DFT results

| compound | space group | system | method | remark | result |
|---|---|---|---|---|---|
| GeSnSSe | R3m, no. 160 | -1% isotropic strain within the (0001) plane | LDA | - | strain energy per atom 1.357 meV/atom; avg. in-plane stress (+ = tension) -0.975 GPa |
| CuCo7 | P4/mmm, no. 123 | -0.5% isotropic strain within the (001) plane | MACE-MPA-0 (machine-learned potential) | - | strain energy per atom 0.419 meV/atom; avg. in-plane stress (+ = tension) -1.234 GPa |
| Cd4SSe2Te | P3m1, no. 156 | -1% isotropic strain within the (0001) plane | PET-OMAD-S (machine-learned potential) | - | strain energy per atom 1.362 meV/atom; avg. in-plane stress (+ = tension) -0.769 GPa |
| 8H-SiC | P63mc, no. 186 | +0.75% isotropic strain within the (0001) plane | CHGNet 0.3.0 (machine-learned potential) | - | strain energy per atom 1.147 meV/atom; avg. in-plane stress (+ = tension) 2.367 GPa |
| Ba2TiSnO6 | P4/mmm, no. 123 | uniaxial [001] strain of +1.2% | r2SCAN | - | strain energy per atom 1.300 meV/atom; uniaxial tensile stress (negative in compression) 2.804 GPa |
| Ta4NiAl11 | C222, no. 21 | -1% isotropic strain within the (001) plane | SevenNet-0 (machine-learned potential) | - | strain energy per atom 2.297 meV/atom; avg. in-plane stress (+ = tension) -2.449 GPa |
| PtAgCuAl | Pmmm | +1.6% uniaxial strain along [010] | EAM (force field) | doubtful: it relaxed to a cell whose proportions differ from the given one's by over 8% | strain energy per atom 1.103 meV/atom; uniaxial tensile stress (negative in compression) 1.521 GPa |
| TaNb3O8 | Cmmm, no. 65 | (001) in-plane biaxial strain of +2%, no out-of-plane cell relaxation | PBE | doubtful | strain energy per atom 15.54 meV/atom |
| Ta3Mo3C4 | P3m1, no. 156 | -0.8% isotropic strain within the (0001) plane | PET-OMat-S (machine-learned potential) | - | strain energy per atom 2.346 meV/atom; avg. in-plane stress (+ = tension) -3.828 GPa |
| Ba3TiO5 | I4/mcm, no. 140 | +1% isotropic strain within the (110) plane | PET-OMAD-S+D3(BJ) (machine-learned potential) | - | strain energy per atom 1.445 meV/atom; avg. in-plane stress (+ = tension) 1.342 GPa |
| Ge4SSe3 | P21, no. 4 | uniaxial [010] strain of -2.4% | rev-vdW-DF2 | - | strain energy per atom 0.968 meV/atom; uniaxial tensile stress (negative in compression) -0.536 GPa |
| HfMoN2 | Imm2 | -0.5% uniaxial strain along [100] | PET-OMat-S (machine-learned potential) | - | strain energy per atom 0.303 meV/atom; uniaxial tensile stress (negative in compression) -1.718 GPa |
| ScLuO3 | P3m1, no. 156 | -3% [1-100] uniaxial strain, lateral dimensions fixed | PET-OMat-S (machine-learned potential) | - | strain energy per atom 9.177 meV/atom; uniaxial tensile stress (negative in compression) -8.445 GPa |
| InGa3Al2N6 | Cm, no. 8 | uniaxial [010] strain of -1% | MACE-MPA-0 (machine-learned potential) | - | strain energy per atom 0.976 meV/atom; uniaxial tensile stress (negative in compression) -2.615 GPa |
| LiBiHf2O6 | C2/m, no. 12 | (001) in-plane biaxial strain of +1.6%, no out-of-plane cell relaxation | MACE-MPA-0+D3(BJ) (machine-learned potential) | - | strain energy per atom 3.768 meV/atom; avg. in-plane stress (+ = tension) 2.379 GPa |
| InBiGaAlSb4 | Aem2, no. 39 | (100) in-plane biaxial strain of -3%, no out-of-plane cell relaxation | PET-OMat-S (machine-learned potential) | - | strain energy per atom 17.59 meV/atom; avg. in-plane stress (+ = tension) -2.788 GPa |